First-principles data

We ran LDA on trigonal Sb3GaP4 (P3m1) (remark: doubtful: it relaxed to a cell whose proportions differ from the given one's by over 8%) and found that its formation energy is 0.2 eV/atom.
We ran r2SCAN on hexagonal Mn3SnGe2 (P6/mmm) and found that its formation energy is -0.1 eV/atom.